First-principles data

Sc-doped GaN in the planar-constrained layered hexagonal phase (41.7% cation substitution, dopants sequentially filling neighboring (0001) planes), Ga28Sc20N48 cell at its equilibrium lattice parameters; DFT-PBEsol (remark: not checked against measurements); ΔE relative to wurtzite: 133.0 meV per formula unit
Cd-substituted ZnO in the rocksalt structure (Cd cation-site fraction 4.17%), relaxed lattice parameters and positions (zero stress), one Zn46Cd2O48 SQS, no configurational averaging; DFT (LDA) (remark: the same calculation in r2SCAN+rVV10 missed its lab check); ΔE relative to wurtzite: 213.3 meV per formula unit
cubic zinc-blende AlN with 8.33% of the cations substituted by Zn and 4.17% by Ta, relaxed lattice parameters and positions (zero stress), one Al42Zn4Ta2N48 SQS, no configurational averaging; DFT-PBEsol (remark: not checked against measurements); ΔE relative to wurtzite: 75.5 meV per formula unit
cubic zinc-blende GaN with 8.33% of the cations substituted by Sr and 8.33% by Ti, relaxed lattice parameters and positions (zero stress), one Ga40Sr4Ti4N48 SQS, no configurational averaging; DFT-PBEsol (remark: not checked against measurements); ΔE relative to wurtzite: 13.4 meV per formula unit
Y-substituted Al0.67Sc0.33N in the rocksalt structure (Y cation-site fraction 2.08%), relaxed lattice parameters and positions (zero stress), one Al31Sc16YN48 SQS, no configurational averaging; DFT-PBEsol (remark: the same calculation in r2SCAN+rVV10 missed its lab check); ΔE relative to wurtzite: 38.6 meV per formula unit
Sc-substituted AlN in the layered hexagonal phase, kept flat, with Sc at 20.8% cation-site occupancy, relaxed lattice parameters and positions (zero stress), one Al38Sc10N48 SQS, no configurational averaging; DFT (r2SCAN) (remark: not checked against measurements); ΔE relative to wurtzite: 144.9 meV per formula unit
rock-salt phase of Al0.67Sc0.33N containing 18.8 at.% Be (cation basis) with a compensating N-site vacancy fraction of 6.25%, relaxed lattice parameters and positions (zero stress), one Al23Sc16Be9N45 SQS, no configurational averaging; r²SCAN+rVV10 (remark: this method missed its lab check); ΔE relative to wurtzite: 75.1 meV per formula unit
GaN in the flat-layer P6_3/mmc-type hexagonal structure (planarity imposed), with Zn on 16.7% and Ti on 16.7% of cation sites, relaxed lattice parameters and positions (zero stress), one Ga32Zn8Ti8N48 SQS, no configurational averaging; DFT (r2SCAN) (remark: not checked against measurements); ΔE relative to wurtzite: 314.4 meV per formula unit